First-principles data

Calculations on the etch step (*O)3SiF + H(g) → (*O)2SiF• + *OH (H• breaking the Si-O back bond, from the O side) on α-cristobalite SiO2(101) with 4.9 F per nm² (1.63 nm² cell) with r2SCAN+rVV10 (remark: charges from the smooth valence density) yield a net atomic charge of the reacting O in the TS from Bader analysis of -1.41 e, a net atomic charge of the reacting Si in the TS from Bader analysis of 2.95 e and a net atomic charge of the reacting H in the TS from Bader analysis of 0.13 e.